Computed values

| crystal | space group | case | functional | remark | result |
|---|---|---|---|---|---|
| NbSi2 | No. 180 | Co(Nb) defect | PBEsol | not checked against measurements; it's magnetic in only some functionals | ΔEf relative to the most stable Co site (Nb-rich limit set by E_f = 0 for a native defect) 2.67 eV; ΔEf relative to the most stable Co site (Si-rich limit set by E_f = 0 for a native defect) 0.00 eV; defect formation energy relative to the lowest-energy Co site, with chemical potentials halfway between their extremes 0.00 eV |
| gaseous SiH2(NHtBu)2 | - | name: bis(tert-butylamino)silane (BTBAS) | ωB97X-D3(BJ) | - | Hirshfeld charge q(Si) 0.36 e; Hirshfeld charge per terminal H on the central Si atom -0.09 e; Hirshfeld charge on each tert-butylamido ligand -0.09 e |
| YCoGa5 | No. 123 | at the r2SCAN equilibrium geometry | LAK | - | (ρ₀λ)_a, constant mean free path 14.4 ×10⁻¹⁶ Ω m²; resistivity–mean free path product for transport along c, constant-λ approximation 34.8 ×10⁻¹⁶ Ω m²; ρλ (constant λ, from direction-averaged σ) 17.9 ×10⁻¹⁶ Ω m² |
| α-Al2O3 | - | Mg(Al)-H(i) associate, charge +2, spin 1, about C1 symmetry, nucleus: O with 4 Al at 1.87 to 2.02 Å, 2.48 Å from the atom with the most spin | HSE06 | - | Np↑ − Np↓ in the atom's PAW sphere 0.115 electrons |
| interstitial H near the interface of Al2O3 on As-terminated In0.5Ga0.5As(001) | - | In0.5Ga0.5As side, 1.3 Å from interface 2, where Al2O3 meets the lower As-terminated (001) surface of In0.5Ga0.5As, binds to 1 As in charge state +1 and to 1 As in charge state -1 | r2SCAN | one site in one model; one charge is only metastable; not converged with the cell's size; the same calculation in HSE06 missed its lab check | E(+1/-1) − EV, with EV of In0.5Ga0.5As 0.50 eV |
| methylated silica glass (SiCOH) with three Si atoms for every two methyl groups (simulation cell Si27C18O45H54) | - | reaction Si-CH3 + NH3 → Si-NH2 + CH4 of one molecule with one Si-CH3 bond, for one representative 1.84 Å Si–C bond, attacked Si coordinated by 3 O and 1 C, leaving C by 3 H and 1 Si, at 109°, 110° and 113° to the breaking bond | transition-state theory on r²SCAN+rVV10 | not checked against measurements; the glass is a bond-switching model; may be several orders of magnitude too high; no tunnelling or back reaction | log10(k/s⁻¹) at 25 °C, with the molecule already next to the bond -29.4; log₁₀ k_eff (effective rate per bond in s⁻¹, equilibrium with 1 bar gas, 25 °C) -32.1 |
| gas-phase dissociative electron attachment e⁻ + Al(vinyl)2 → Al(vinyl)⁻ + C2H3 | - | - | ωB97M-V//ωB97X-D3(BJ) | not checked against measurements | thermochemical onset at 0 K 2.11 eV |
| non-crystalline Ga-Zn oxide of metal composition Ga:Zn = 1:1 | - | O atom (bonded to 1 Ga and 2 Zn; 3.45 Å from the defect) at an O vacancy (charge +2; the missing O was bonded to 1 Ga and 3 Zn; nearest metals Ga at 2.5 Å, Zn at 2.6 Å, Zn at 2.7 Å, Zn at 2.8 Å and Ga at 3.6 Å) | LAK on r²SCAN geometries | such values missed their lab check; a learned potential made the glass; includes a lasting rearrangement of the glass; the sign means little, as η is near 1 | C_Q (e²qQ/h) of ¹⁷O -3.58 MHz |
| otherwise H-covered Si(001)-2×1 | - | band of the Ge-Si stretch of SiH3 bonded to Ge (one mode per cell) at the reacting site after the step SiH3CH3(g) → SiH3* + CH3* (at neighbouring atoms of two dimers in one row (bare Ge and bare Ge)), 2.4 nm² cell | r²SCAN+rVV10 | not checked against measurements; this method's intensities are noisy on Si and Ge, and weak ones by twofold or more; the product may have lower forms | surface-normal component of the infrared intensity per cell 0.0 km/mol |
| gaseous MoS | - | name: molybdenum monosulfide | binary-encounter-Bethe (BEB) theory on Hartree-Fock orbitals with an ωB97M-V threshold | not checked against measurements; its ionization threshold is unsure; Hartree-Fock's electronic state may differ from DFT's | electron-impact total ionization cross section (TICS) at 50 eV 9.67 Å²; electron-impact total ionization cross section (TICS) at 70 eV 9.67 Å²; electron-impact total ionization cross section (TICS) at 100 eV 9.05 Å²; electron-impact total ionization cross section (TICS) at 200 eV 6.87 Å²; electron-impact total ionization cross section (TICS) at 500 eV 3.92 Å²; electron-impact total ionization cross section (TICS) at 1000 eV 2.35 Å² |
| Σ11 (332)[1-10] symmetric tilt grain boundary in rock-salt TaC | - | - | r2SCAN | not checked against measurements; a lower structure may exist | separation energy per unit area with respect to the crystal's relaxed free surfaces 5.58 J/m^2 |
| H segregant at the Ti-terminated Ir(111)/TiN(111) coincidence interface | - | areal solute density 1/1.02 nm⁻², commensurate 16:13 surface cells, θ = 13.9°, ε(TiN) = 0.8%, 0.8% | r2SCAN | not checked against measurements; an idealized interface, with no sites tried inside the TiN; the conductor would break within itself first | free surface segregation energy, bulk Ir interstitial site → Ir fracture surface (negative when surface-bound) -1.63 eV |